## wurtzite gallium nitride, complex of gallium-site manganese and gallium-site tin, minimum-energy configuration at every charge state
DD-r2SCAN results
remark: not checked against measurements
Ω$_{rel}$ at q = 0: 10.6 Å^3
dE_f/dε for biaxial strain in the (001) plane, tension positive, q = 0: -213 meV/%
dE_f/dε for uniaxial stress ∥ [100] (ε > 0 in tension, q = 0, min. over orientations): -76 meV/%
highest slope of formation energy vs. tensile strain among defect orientations, uniaxial stress along [100], charge 0: -65 meV/%

## molybdenum disilicide (space group I4/mmm, no. 139), vacancy-assisted zirconium migration, replacing molybdenum, with a molybdenum-site vacancy as its partner
r²SCAN results
Q$_{Bader}$(Zr), lowest-energy state: 1.19 e
local magnetic moment on Zr in the most stable configuration: 0 μB
ground-state relaxation volume: 5.1 Å^3
minimum Zr-Si distance in the ground state: 2.64 Å
minimum Zr-Mo distance in the ground state: 3.21 Å

## amorphous In-Ga-Zn oxide (In:Ga:Zn = 5:1:6), O atom (bonded to 1 In and 3 Zn; 2.78 Å from the defect) at an O vacancy with one H 2.0 Å away (charge -1; as H on metal; the missing O was bonded to 1 In, 1 Ga and 1 Zn; the metals nearest to the vacant site are Zn at 1.6 Å, Ga at 1.7 Å, In at 2.3 Å, Zn at 3.4 Å and In at 3.4 Å)
LAK on r2SCAN geometries results
remark: such values missed their lab check; a learned potential made the glass; it may ionize in a larger cell; metals trap two of the electrons, and in HSE06 such forms are almost never as stable as charge +1
NQCC C_Q for ¹⁷O: 1.88 MHz

## Si–O bond cleavage in SiF$_3$-OSi(OH)$_3$ (a cluster model of SiO$_2$) by HF$_2$⁻ in aqueous solution, no additional explicit waters, 1 M etchant, associative pathway
PBE0-D3(BJ)/SMD//B3LYP-D4 results
remark: this method missed its lab check; the change with temperature is unreliable; with so few waters the barrier may be far off
log10 of the Eyring rate constant per bond (s⁻¹) at 80 °C and 1 M etchant: 3.8

## TaN (space group P-62m), cleavage on the (0001) plane, ε-phase structure, a cut that shares one atomic plane's atoms between the two sides, with N outermost on one side and Ta and N on the other
r²SCAN results
remark: this cut was chosen for its relaxed work, and a flat one may break fewer bonds
dangling-bond density of the as-cut surface: 29.9 per nm²

## beta-Si3N4 (space group P63/m), vacancy of N next to interstitial H, on the N site with 3 Si neighbours at a mean 1.74 Å, net spin 0 μB at charge 0 and 1 μB at charge -1, in a metastable form at charge 0
DD-r2SCAN results
remark: one charge is never the lowest (negative U); one vibration describes it poorly; such values missed their lab check
S$_{HR}$ in charge state 0, from the geometry of charge state -1: 29
accepting-mode phonon energy ħΩ for charge state 0, along the 0/-1 configuration coordinate: 49 meV
S$_{HR}$ in charge state -1, from the geometry of charge state 0: 31
accepting-mode phonon energy ħΩ for charge state -1, along the 0/-1 configuration coordinate: 43 meV
emission FWHM at 0 K for electron capture in charge state 0: 0.56 eV
emission FWHM at 0 K for hole capture in charge state -1: 0.55 eV

## amorphous In-Ga-Zn-O (In:Ga:Zn = 2:3:1), O atom (neighbours Ga at 1.83 Å (which has 4 O), Ga at 1.84 Å (4 O), Zn at 2.06 Å (4 O)), pristine structure from quench run 1, 1 eV line broadening, absolute energy scale set by the measured peak of ZnO
LAK with a full core hole on r2SCAN geometries results
remark: not checked against measurements; a learned potential made the glass
oxygen K-edge photoabsorption cross section at peak 1 of 2: 1.19 Mb
oxygen K-edge photoabsorption cross section at peak 2 of 2: 1.03 Mb

## diamond cubic Si (space group Fd-3m), Se on Si's site next to Te on Si's site, net spin 1 μB at charge +1 and 0 μB at charge 0
HSE06 results
remark: depends on the cell's size; such values missed their lab check
emission FWHM at 0 K for electron capture in charge state +1: 0.03 eV
emission FWHM at 0 K for hole capture in charge state 0: 0.04 eV